Computed values

PET-OMat-S (machine-learned potential) gives the (1 1 0) facet of tetragonal HfScP2 [#141] (3.7 Å thick film) a surface energy of 1.4 J/m².

HSE06+D3(BJ) predicts that a 2D form of monoclinic Pd2GeO6 [#12] (1-layer) (remark: doubtful: it includes the strain energy of another functional's geometry) has a formation energy of -0.6 eV per atom.

HSE06+D3 gives a 2D form of monoclinic HfSSe [#8] (2 layers thick) a mean distance to the nearest neighbour of 2.572 Å, a height between the outermost atoms of 9.477 Å and a mean spacing of the layers of 6.251 Å.

DFT (LDA) gives the (110) surface of TaV2Ru [F-43m] (6.5 Å film) (remark: doubtful: it includes the strain energy of another functional's geometry) a surface energy of 3.3 J/m².

DFT-r2SCAN predicts that the (0 0 1) facet of monoclinic Ru2GeSi [#4] (9.5 Å thick film) has a surface energy of 2.3 J/m².

DFT-HSE06 predicts that the As_S defect in rhombohedral YbCsS2 [#166] (site fraction 1/14) has a lattice constant a of 4.046 Å, a lattice constant c of 23.96 Å, a mean distance from the doped site to its 3 nearest neighbours of 2.852 Å and a change in volume per atom of 1.408 %.

PET-MAD-S 1.6 (machine-learned potential) predicts that a neutral Cd vacancy (next to 4 Te) in Mg3Cd3STe5 [P3m1] (48-atom cell, from the pure elements) has a formation energy of 2.3 eV.

DFT-PBEsol gives the (0 1 0) facet of monoclinic TlMgCsTe2 [#12] (7.0 Å thick film) an electron affinity of 2.3 eV.

DFT-HSE06 gives Cu substituting for Co in Co2Al3 [I4/mmm] (1 in 10) a density of states within about 0.4 eV of the Fermi level of 0.153 states/eV per atom, a spin polarisation near the Fermi level of 34.51 %, a net spin moment of the cell of 7.518 μB and a largest spin moment on one atom of 1.279 μB.

EAM (force field) gives orthorhombic Al2Pt3Ni3 [#69] (remark: doubtful: it relaxed to a cell whose proportions differ from the given one's by over 8%) a volume of 13 Å³ per atom.

EV93 gives the neutral V_Cd defect in cubic CdMg3Se4 [#215] (32 atoms/cell) a calculated widest gap near the Fermi level of 2.583 eV and a calculated gap between filled and empty levels of 0.000 eV.

rMS-RPBEl predicts that the Pb_Ag defect in tetragonal Ag2YbSi2 [#139] (site fraction 1/10) (remark: doubtful) has a density of states within about 0.4 eV of the Fermi level of 0.241 states/eV per atom.